DFT results

When the elementary step SiF₂* → SiF* + F* on O-covered Mo(110) with 10.7 preadsorbed O atoms per nm² (lateral cell area: 1.12 nm²) is calculated with harmonic transition-state theory on RPBE//rev-vdW-DF2 (remark: the layer has a lower arrangement that the search missed; the layer rearranges into a higher form than its reference, and a lower one may exist; any barrier to entering the layer is left out), the log10 γ (reaction probability per gas-phase collision with the surface, no blocking by the layer, 300 °C) is -3.2.
We ran harmonic transition-state theory on RPBE//rev-vdW-DF2 on the reaction RuO4* → RuO3* + O* on Ru(0001) precovered with 11.8 Si per nm² (1.02 nm² cell) (remark: the layer has a lower arrangement that the search missed; the barrier may be too high, as the path starts above the reactants' lowest state; the saddle has no imaginary mode on a rigid slab; the surface itself rearranges; the layer rearranges into a lower form than its reference; may be too fast, as any rise to the separated fragments isn't counted) and found that its base-10 logarithm of the reactive sticking coefficient at 300 °C is 0.0.